{"compound": "a-InGaZnO4 (cooling rate 3 K/ps)", "system": "96 O atoms, defect-free quenched configuration #2", "method": "r2SCAN", "remark": "such values missed their lab check; a learned potential made the glass", "site-averaged absolute value of C_Q for ¹⁷O (all O sites) [MHz]": 3.84, "mean absolute value of C_Q (e²qQ/h) for ¹⁷O at the 54 sites bound to 3 metal centres [MHz]": 4.75, "mean absolute value of C_Q (e²qQ/h) for ¹⁷O at the 42 sites bound to 4 metal centres [MHz]": 2.68}